Calculated properties

compound; symmetry; functional; result
BBeCa; No. 194; r²SCAN; "volumetric mass density 2.23 g/cm3; E_compound − E_competing phases 424 meV atom⁻¹; cohesion energy 3.83 eV per atom; density of states at the Fermi level 0.59 per eV per atom"
MnSnF8; Cmmm; r2SCAN+rVV10; incompressibility 65 GPa
Cs2LiAuI6; I4/mmm; r²SCAN; atomic volume 43.1 A^3/atom
Mg3O11Ta6; No. 164; r²SCAN; "volumetric mass density 9.38 g/cm3; E_compound − E_competing phases 2 meV atom⁻¹; cohesion energy 6.89 eV per atom"
nordenskiöldine (B2CaO6Sn); -; r²SCAN; electronic part of the relative permittivity at the r²SCAN level 3.09
MnO4Sb; No. 88; r2SCAN+rVV10; "maximum local magnetic moment 3.31 μ_B; saturation magnetization 0.70 T; energy change from FM to the most stable non-FM ordering 12 meV per magnetic atom"
breathing pyrochlore Cr4CuInS8; -; r²SCAN; net magnetic moment per magnetic atom with unconstrained spin directions 0.00 μ_B
Hf3Te2V; No. 12; r2SCAN+rVV10; "volumetric mass density 10.34 g/cm3; E_compound − E_competing phases 133 meV atom⁻¹; cohesion energy 5.46 eV per atom; density of states at the Fermi level 0.38 per eV per atom"
Ca2IrN2; No. 139; r²SCAN; volumetric mass density 6.21 g/cm3
Ga3Lu3Pd2Rh; No. 189; r²SCAN; computed bandgap energy 0.00 eV
BaLi3Mg; No. 5; r²SCAN; atomic volume 30.2 A^3/atom
BeFeTi2; No. 225; PBE; atomic volume 12.9 A^3/atom
AuClTe2; No. 63; HSE06; computed bandgap energy 0.30 eV
AlB3Ca; No. 62; PBE; computed bandgap energy 0.00 eV
SnSrTe2; No. 19; PBE; atomic volume 36.5 A^3/atom
Sr2MgTeO6; C2/m; an optimally tuned hybrid (PBE-based, with a spin-orbit correction); min. direct gap minus Eg (optimally tuned hybrid DFT) 0.00 eV